| crystal | symmetry | system | method | remark | energy of substitution [eV] |
|---|---|---|---|---|---|
| α-SrCN₂ | - | Pb_Sr, sublattice concentration 1/8 | PET-MAD-S 1.6 (machine-learned potential) | - | 4.10 |
| Fe1 Si2 | #64 | Ni_Si (site 2 of 2), sublattice concentration 1/16 | r2SCAN | doubtful: it includes the strain energy of another functional's geometry | 1.91 |
| TiVInC | P-3m1 | Zn substituting for In, 1 in 8 | PBEsol | - | 0.20 |
| LaPtNiAl | R3m | Ga substituting for Al, 1 in 8 | r2SCAN | - | 0.24 |
| ZrTiSi2O8 | Cm | Hf substituting for Ti, 1 in 4 | PET-OMat-S (machine-learned potential) | - | -1.65 |
| C1 N4 Ti8 | #115 | Hf_Ti (site 4 of 4), sublattice concentration 1/16 | optB88-vdW | doubtful: it includes the strain energy of another functional's geometry | 0.15 |
| As1 Mn1 O1 Rh1 | #129 | Cl_O, sublattice concentration 1/8 | r2SCAN | - | 2.54 |
| Si8 Ti3 V3 W2 | #25 | Zr_W (next to 6 Si, 2 Ti and 4 W), sublattice concentration 1/4 | HSE06 | - | -0.62 |
| Ag1 Al3 As2 Te2 | #115 | Se_Te, sublattice concentration 1/8 | r²SCAN+D3(BJ) | doubtful: it includes the strain energy of another functional's geometry | -0.67 |
| Zn2SiO4-V | Imma | Mn substituting for Si, 1 in 4 | AM05 | doubtful: it includes the strain energy of another functional's geometry | 4.08 |
| Mn1 Pd9 Sc2 | #123 | Lu_Sc, sublattice concentration 1/4 | PET-OMat-S (machine-learned potential) | - | -0.25 |
| Pd3 Ti2 | #12 | Al_Pd (next to 7 Pd and 5 Ti), sublattice concentration 1/18 | rMS-RPBEl | doubtful: it includes the strain energy of another functional's geometry | 0.05 |
| Ba1 Nb4 O6 | #65 | Cl_O (4-fold site), sublattice concentration 1/18 | r²SCAN+D3(BJ) | doubtful: it includes the strain energy of another functional's geometry | 5.76 |
| B2 C1 Rh2 Th1 | #139 | Ga_B, sublattice concentration 1/10 | HSE06 | - | 1.87 |
| Ga2 Mg1 Nb1 | #123 | Cd_Mg, sublattice concentration 1/8 | r²SCAN+rVV10 | - | 0.54 |
| La1 Sc3 Zn4 | #123 | Mg_Sc (site 2 of 3), sublattice concentration 1/12 | PET-OMat-S (machine-learned potential) | - | 0.14 |
| Ag1 Br6 Fr2 Mo1 | #225 | Rb_Fr, sublattice concentration 1/8 | PBEsol | - | 0.09 |
| Au1 Mg7 | #225 | Cd_Mg (next to 12 Mg), sublattice concentration 1/56 | PBEsol | - | -0.55 |
| Pb3 Se3 Sn1 Te1 | #38 | Na_Pb (next to 4 Se and 2 Te), sublattice concentration 1/12 | HSE06 | doubtful: it includes the strain energy of another functional's geometry | -0.60 |
| S3 Se2 Sn3 Te1 | #1 | Sb_Te, sublattice concentration 1/4 | LDA | doubtful: it includes the strain energy of another functional's geometry | 0.56 |
| As2 Ba1 O8 Ti1 | #147 | N_O (4-fold site), sublattice concentration 1/24 | HSE06 | doubtful: it includes the strain energy of another functional's geometry | 5.21 |
| Hg2 S4 Si1 | #82 | Al_Hg (site 2 of 2), sublattice concentration 1/10 | r²SCAN+D4 | - | -1.16 |
| Sr2PtPd3 | R-3m | Zn substituting for Pt, 1 in 4 | r2SCAN | - | 0.65 |
| Nb5Si3 | P63/mcm | Sb substituting for Nb (8-fold site), 1 in 20 | PET-OMat-S (machine-learned potential) | - | 3.03 |